## perovskite-type SrTiO<sub>3</sub>, (111) film, +0.5% epitaxial strain, Cc phase
r2SCAN+rVV10 results
remark: not checked against measurements; its symmetry isn't settled
average Sr–ligand bond length: 2.748 angstrom
minimum bond length around Sr: 2.633 angstrom
effective coordination number (ECoN) of Sr: 11.6
largest Sr displacement magnitude u<sub>max</sub> from ideal positions: 0.06 angstrom
average Ti–ligand bond length: 1.950 angstrom
minimum bond length around Ti: 1.907 angstrom